Formula; Symmetry; System; Method; net magnetization [μ_B/atom]
Ni5Pt4; I4/mmm, tetragonal; -0.8% (001) biaxial strain; BEEF-vdW; 0.52